A Zn atom (neighbours O at 1.97, 1.98 and 2.00 Å; H at 1.61 Å; nearest metal Zn at 2.82 Å; 1.61 Å from the defect) at an O vacancy holding one H (charge +1; as H on metal; the missing O was bonded to 1 In and 3 Zn; nearest metals Zn at 1.7 Å, Zn at 2.2 Å, In at 2.2 Å, Zn at 2.5 Å and Zn at 3.2 Å) in amorphous In-Zn oxide (In:Zn = 1:3) was studied in LAK ΔSCF on r²SCAN geometries (remark: not checked against measurements; a learned potential made the glass; without the cell's charged background, about 0.2 eV higher per unit of positive charge), where its zinc 2p core-level binding energy minus its mean value in the film without defects equals 0.59 eV.
Within DFT-r2SCAN, Mn substituting for Cu at the coincidence interface of Al-terminated θ-CuAl₂(001) with TiN(001) (one solute atom per 0.72 nm², matched at 1:4 surface cells, rotated by 0°, TiN strained by 0.3% and 0.3%) (remark: this method missed its lab check; an idealized interface, with no sites tried inside the TiN) is found to have a free-surface minus interface segregation energy per solute atom (Rice-Wang, negative = embrittling), with the solute on the CuAl₂ fracture surface of 0.58 eV and a change in work of separation per unit area, solute on the CuAl₂ fracture surface of 0.13 J/m².
A titanium substitutional on aluminum (Ti_Al) in ordered In₀.₅Al₀.₅P (space group No. 115) was studied in DFT-r2SCAN (remark: the spin is unsure), where its no. of unpaired e⁻ (charge +1) equals 0.0, its no. of unpaired e⁻ (charge 0) equals 1, its no. of unpaired e⁻ (charge -1) equals 2, its m_loc(Ti), q = 0, PAW-sphere projection equals 0.85 Bohr magnetons and its m_loc(Ti), q = -1, PAW-sphere projection equals 1.42 Bohr magnetons.
Ru diffusion along the coincidence interface of Cu(111) with two sheets of graphene (matched at 12:13 surface cells, rotated by 16.1°, graphene strained by -1.5% and -1.5%) was studied in RPBE+D4 (remark: the same calculation in r2SCAN missed its lab check; an idealized interface; its electronic state is unsure; its dispersion energy is unsure), where its energy penalty for Ru as an interstitial or interstitialcy relative to its most stable state there equals 1.41 eV.
Within DFT-PBEsol, perovskite BaTiO3 with 4 Bi for Ba and 4 Sc for Ti in 8 formula units (one quasi-random cell, stress-free, space group Cc, pseudocubic axes a ≤ b ≤ c) (remark: not checked against measurements; the cell is polar, so this may be a frozen ferroelectric's response; includes local shifts around the defects) is found to have an ionic polarization calculated from formal charges of 53.0 μC cm⁻².
Within spin-polarized r²SCAN+rVV10 on geometries relaxed without spin, a shorted FeCAP made of (001)-oriented Pca21 Hf₀.₅Zr₀.₅O₂ and (111)-oriented, tantalum-terminated TaN electrodes (8 cation planes thick, ordered alloy, rock-salt TaN strained to fit the film, abrupt single-domain model, polarization counted from cubic fluorite, with 1 O removed for each outermost cation at its top interface, polarized toward the top interface) (remark: the same calculation in HSE06 missed its lab check; an electrode reconstructed) is found to have an electron Schottky barrier height with polarization pointing away from the interface of 0.91 eV, an electron SBH at the interface on the head side of the polarization vector of 0.48 eV, a hole Schottky barrier height with polarization pointing away from the interface of 3.68 eV and a depth of the valence-band maximum below the electrode Fermi level (P toward the interface) of 4.11 eV.
The reaction Zr(NH3)2* + 4 F* → Zr vacancy + ZrF4(NH3)2(g) at a top Zr atom (originally bonded to 6 F) on beta-ZrF₄ (1̄11) (1.80 nm² cell) was studied in ωB97M-V//r²SCAN+rVV10 (remark: not checked against measurements; a state may be metastable), where its energy required for desorption of the etch product equals 3.03 eV.
Within DFT-PBEsol, gallium-doped wurtzite ZnO (12.5% of the cation sites) with 6.25% compensating cation vacancies (stress-free, one quasi-random Zn39Ga6O48 cell) (remark: not checked against measurements) is found to have an electromechanical coupling coefficient k_t² of 8.7 %.
the reactant complex of the gas-phase reaction Hf(N(CH3)2)4 + C6H5OH → Hf(OC6H5)(N(CH3)2)3 + HN(CH3)2 (singlet; second reactant: a molecular model of a phenolic hydroxyl; surface modeled: an oxidised carbon mask, or a resist) was studied in ωB97M-V//ωB97X-D3(BJ) (remark: not checked against measurements), where its relative enthalpy ΔH at 298 K (isolated reactants taken as zero) equals -43.7 kJ/mol.
Within one-shot HSE06 on r²SCAN+rVV10 orbitals and geometries, a free-standing (101) slab of tetragonal (P42/nmc) ZrO₂ with 6 cation layers (indexed on a 3.6 × 3.6 × 5.2 Å cell, bare, doped with 1 Hf for Zr per 45 Å² cell, dopants in the outermost cation layer) (remark: the same calculation in r2SCAN+rVV10 missed its lab check) is found to have a segregation energy from the film's middle (negative if favorable) of 0.078 eV per Hf.
Within HISS, near-interfacial In_i defect in an a-Al₂O₃/a-InGaZn₄O₇ stack (0.7 Å into the amorphous InGaZn4O7 from interface 2, bonded to 5 O at charge +3, bonded to 5 O at charge +1) (remark: one site in one model; includes a wider rearrangement of the stack; the defect moves or rebonds away from this site; not converged with the cell's size; the same calculation in HSE06 missed its lab check) is found to have a U_eff = E(q+1) + E(q−1) − 2E(q) at q = +2 of -0.53 eV.
An O atom (bonded to 1 In and 3 Zn at 1.93 to 2.35 Å) in amorphous InZnO_x (In/Zn = 2/1) (defect-free, quenched sample 7) was studied in DFT-r2SCAN (remark: such values missed their lab check; a learned potential made the glass), where its NQCC C_Q for ¹⁷O equals 0.53 MHz and its quadrupolar asymmetry equals 0.87.
Within DFT-r2SCAN, germanium-doped diamond (Fd-3m, 3.12% of C sites substituted, 5.5×10²¹ cm⁻³) (periodic array of neutral dopants, at the undoped r2SCAN lattice, no spin-orbit coupling) (remark: not checked against measurements) is found to have a dopant-induced energy shift of the lowest-lying state split from the valence-band edge of -2.006 eV, a spectral weight of the lowest VBM-derived level of 10 %, a doping shift ΔEv of the second-lowest-energy component of the split VB edge of 0.345 eV and a share of the valence-band-edge spectral weight in the second-lowest split level of 85 %.
O-site C with added H close to the a-HfO₂/a-InGa₃Zn₂O₈ interface (6.8 Å into the amorphous InGa3Zn2O8 from interface 2) was studied in HISS (remark: one site in one model; the defect moves or rebonds away from this site; an unsure charge correction; the passivant doesn't stay bonded at the defect; includes a wider rearrangement of the stack; not checked against measurements), where its E_bind of H (isolated-atom reference, positive = stable against loss of the atom), EF at the amorphous InGa₃Zn₂O₈ VBM equals 5.70 eV and its dissociation energy for release of a free H atom, EF at midgap of a-InGa₃Zn₂O₈ equals 3.79 eV.
The recoil ejection of C from the surface of free sheet of graphene (kick along the outward normal to the C atom, which has 3 C-C bonds to the surface and is outermost, 3.91 nm² cell at 0 K, one trajectory after a recoil of 21.82 eV) was studied in r²SCAN molecular dynamics, where its sphere-integrated magnetic moment on the C after 36.93 fs equals 1.00 Bohr magnetons and its sphere-integrated magnetic moment on the C after 47.67 fs equals 1.03 Bohr magnetons.
A hydrogen–zinc defect pair (Hᵢ–Zn_Ga) in cubic gallium monoarsenide (charge 0, C3v symmetry, local vibrational mode: the highest of 2, mainly a stretch of As-H) was studied in DFT-r2SCAN, where its kinetic energy distribution (KED) fraction for the H atom in the defect equals 0.99 and its vibration angle of the defect's H atom from a ⟨111⟩ direction equals 0 °.
Within rev-vdW-DF2 on r²SCAN+rVV10 geometries, one Ne atom in amorphous La2Si2O7 (at one cell's bottleneck, in a ring of 3 La, 2 Si and 5 O atoms, centred 1.39 Å from the nearest atom of the undisturbed glass, closest contact Ne to O 2.40 Å) (remark: not checked against measurements; a learned potential made the glass; bonds of the glass change; the energy may include a settling of the glass; the top is approximate, as no saddle converged) is found to have a permeation energy barrier ΔE_perm (top of the easiest pathway through the glass, with the free gas as zero) of 1.69 eV and a diffusion barrier (highest point on the lowest-barrier path through the glass, relative to the lowest-energy site) of 1.50 eV.
Within dielectric-dependent range-separated hybrid r²SCAN, an adatom of W on free-standing monolayer WSe2 (2H) under 4% biaxial tension (remark: the adatom has sunk in, nearly as a split interstitial; the same atoms are lower as another defect; such values missed their lab check) is found to have an ε(+/0) − Ev of 0.49 eV, an Ec − ε(+/0) of 1.47 eV and a (+1/0) charge transition level relative to the vacuum level of -5.36 eV.
SiF₃CH₃(ads) → SiF₂CH₃(ads) + F(ads) on the Pt(111) surface was studied in optB88-vdW//rev-vdW-DF2 (remark: the same calculation in rev-vdW-DF2 missed its lab check), where its forward barrier Ea,fwd, referenced to the adsorbed reactant equals 1.26 eV and its transition-state level on the energy profile, with the gas-phase reactant as zero equals 0.85 eV.
A rhenium substitutional on zinc (Re_Zn) in sphalerite zinc monoselenide (with the pure elements as reservoirs) was studied in r²SCAN with HSE06 band edges (remark: not checked against measurements), where its defect formation enthalpy with the Fermi energy at midgap equals 4.34 eV and its stable charge state q at midgap EF equals 1 e.
A vacancy–yttrium defect pair (v_O–Y_Hf) in baddeleyite-type hafnium(IV) oxide (in its lowest form at each charge) was studied in DD-r²SCAN (remark: its two charges lie on unlike sites or axes; not checked against measurements), where its ε(+/0) − Ev equals 4.28 eV, its pressure derivative of the (+1/0) level position above the valence-band maximum equals -2 meV/GPa and its ∂(E_CBM − ε(+1/0))/∂P equals 9 meV/GPa.
Manganese in an interstitial position (Mnᵢ) in ordered Ga₀.₈₇₅Al₀.₁₂₅As (space group No. 216) (an ordered alloy, with the pure elements as reservoirs) was studied in rev-vdW-DF2 with HSE06 band edges (remark: a lower state may be missing; not checked against measurements), where its defect formation enthalpy with the Fermi energy at midgap equals 2.14 eV and its stable charge state q at midgap EF equals 2 e.
Within B3LYP-D4/C-PCM with 12 explicit outer waters, [Zr(C₂H₃O₂)₂(OH)₃]- (solvent: water) (pentagonal bipyramidal, singlet, ligand bound by 4 carboxyl O; ligand, in any protonation state: acetate) is found to have a mean Zr–O_carboxyl distance of 2.334 Å, a mean zirconium–oxygen distance for coordinated OH⁻ of 2.033 Å, a number of solute–H···OH₂ hydrogen bonds to the outer waters of 2 and a number of hydrogen bonds donated to the solute by outer-shell water molecules of 10.
A Cl atom (bonded to Si of the surface) of reacted ZrCl4 (split into Cl3FZr (with F from the slab, on F) and Cl (on Si)) on fluorine-passivated Si(111) surface with one F per outermost Si atom (coverage 0.87 per nm²) was studied in r²SCAN ΔSCF on r²SCAN+rVV10 geometries (remark: its lab check passed, but had no case like this; an idealized termination; other products may be lower), where its Cl 2p3/2 core-level binding energy (CLBE, from the surface's pre-adsorption vacuum level, aligned to one measured peak) equals 205.41 eV.